Compound & Space group & Method & Interstitial electron count per f.u. \\
\hline
orthorhombic SrMg$_6$Ag$_6$ intermetallic & Immm, No. 71 & r²SCAN & 0.09 \\
hexagonal Ca$_3$Mg$_2$Ag$_3$ intermetallic & P6$_3$/mcm, No. 193 & r²SCAN & 0.08 \\
Zr4Pt & I4/mmm & r²SCAN & 0.18 \\
orthorhombic Y$_7$Te$_2$ (yttrium telluride) & Pnma, No. 62 & r2SCAN+rVV10 & 0.15 \\
tetragonal Y$_5$Sc$_4$Pt$_4$ intermetallic & I4/m, No. 87 & r²SCAN & 0.15 \\
Sc4CoZn & F-43m & r²SCAN & 0.28 \\
tetragonal Y$_5$Pd$_2$Sn intermetallic & I4/mcm, No. 140 & r²SCAN & 0.22 \\